Simulation summary

Compound, Symmetry, Functional, Absorption cross section per unit volume of a small sphere in water from 400 to 700 nm [μm²/μm³], Absorption cross section per unit volume of a small sphere in water from 700 to 1350 nm [μm²/μm³]
GeMnY, "Pnma, no. 62", r²SCAN, 15, 5.0
Al12Mg16Zn, "I-43m, no. 217", r²SCAN, 5.1, 1.5
HTc2, "P-3m1, no. 164", r²SCAN, 5.9, 4.0
AgBIr, "Fdd2, no. 43", r²SCAN, 13, 5.5
Au3Mn, "I4/mmm, no. 139", r²SCAN, 18, 4.9
Pt3Sr4Zn, "Pmm2, no. 25", r²SCAN, 19, 9.0
Ni7GaSb2, I4/mmm, r²SCAN, 21, 3.4
Mg5Ni2Y, "Immm, no. 71", r²SCAN, 16, 4.6
K3Sb2, "C2/c, no. 15", r²SCAN+rVV10, 4.3, 2.7
Ca4Ga2Zn, "R-3m, no. 166", r²SCAN, 26, 7.3
Nb6SbTa, "Pm-3, no. 200", r²SCAN, 12, 3.1
SbSn3Te2, "I4mm, no. 107", r²SCAN+rVV10, 8.7, 1.9